Calculated properties

| formula | symmetry | system | functional | remark | result |
|---|---|---|---|---|---|
| BaMgAu<sub>2</sub> | - | film with its surfaces parallel to the (11-20) planes, ≈14-Å-thick layer with the outermost Au substituted by Cu, indices in the ordered crystal's lattice basis | DFT-HSE06 | - | density of states within about 0.2 eV of the Fermi energy 0.458 states/eV per atom |
| PdPtSn | P-62m | Zn substituting for Sn (next to 6 Pd and 3 Pt), 1 in 9 | DFT-PBEsol | - | density of states within about 0.4 eV of the Fermi energy 0.395 states/eV per atom |
| Mn$_{2}$YPN (1 0 0) | Cmcm, No. 63 | 7.1-Å-thick slab | DFT-r2SCAN | - | work function φ 3.7 eV |
| CaLaZn | I4mm | (110) surface, film 5.1 angstroms in thickness | SG4 | - | work function φ 2.9 eV |
| La<sub>6</sub>AsP<sub>2</sub>Se<sub>3</sub> | C2/m | neutral As self-interstitial, cell size N<sub>atoms</sub> = 36 | DFT-r2SCAN | - | density of states within about 0.4 eV of the Fermi energy 0.357 states/eV per atom |
| LaPdHg | P-62m | (10-10) surface, film 20.0 angstroms in thickness | DFT-r2SCAN | - | specific surface energy 1.1 J/m2 |
| AgNi<sub>5</sub>Te<sub>8</sub> | I-4m2 | neutral Ag-on-Ni antisite defect (4-fold site), 28-atom simulation cell, with respect to the elemental phases | SCAN+rVV10 | doubtful: it includes the strain energy of another functional's geometry | E<sub>form</sub> -0.1 eV |
| MnRhCl<sub>6</sub> | C2 | 2D sheet, thickness 1 layer | rev-vdW-DF2 | - | cleavage energy 0.2 J/m2 |
| Na<sub>3</sub>Sr<sub>2</sub>CaSb<sub>2</sub>Bi | Amm2 | (010) surface, film 7.0 angstroms in thickness | DFT-r2SCAN | doubtful: it includes the strain energy of another functional's geometry | specific surface energy 0.7 J/m2 |
| Nb4V2C3 | - | (10-10) film, about 9 Å thick ({11-20} on the underlying hexagonal axes), with W for the outermost Nb | DFT-HSE06 | doubtful | work function φ 3.7 eV |
| Ru<sub>3</sub>IrCu<sub>2</sub>Al<sub>6</sub> | P4/mmm | neutral Ir vacancy defect, 48-atom simulation cell, with respect to the elemental phases | r2SCAN+SOC | doubtful: it includes the strain energy of another functional's geometry | E<sub>form</sub> 1.5 eV |
| antifluorite Mg<sub>2</sub>C | - | substitutional Ir impurity at the Mg site, 1 of 32 replaced | DFT-HSE06 | - | calculated width of the largest electronic gap close to E<sub>F</sub> 1.145 eV; calculated ε(lowest unoccupied) − ε(highest occupied) 0.000 eV |
| stannite Cu<sub>2</sub>HgSnS<sub>4</sub> | - | substitutional Pt impurity at the Sn site, 1 of 5 replaced | DFT (LDA) | - | calculated ε(lowest unoccupied) − ε(highest occupied) 0.000 eV |
| Sc4FeIn3 | P4/mmm | - | DFT-PBEsol | - | average volume per atom 20 Å³/atom |
| HfZr2SnSe8 | P-3m1 | V substituting for Hf, 1 in 4 | HSE06+D3(BJ) | doubtful | calculated width of the largest electronic gap close to E<sub>F</sub> 0.376 eV; calculated ε(lowest unoccupied) − ε(highest occupied) 0.376 eV; total spin moment m<sub>s</sub> of the cell 1 μ_B |
| Al<sub>2</sub>BP<sub>2</sub>As | I-4m2 | - | DFT-r2SCAN | - | average volume per atom 18 Å³/atom |